Computed values

r²SCAN gives an O atom (bonded to 2 In, 1 Ga and 1 Zn; 2.74 Å from the defect) at an O vacancy (charge 0; the missing O was bonded to 2 In and 2 Zn; nearest metals In at 1.8 Å, In at 2.2 Å, Zn at 2.5 Å and Zn at 2.6 Å) in low-density amorphous InGaZnO4 (5.24 g/cm³) (remark: not checked against measurements; a learned potential made the glass; with the core hole its sign may differ) an initial-state O 1s core-level binding energy shift relative to the O average in the defect-free film of 1.18 eV and an initial-state chemical shift of the O 1s XPS binding energy from the same atom's defect-free value of 0.04 eV.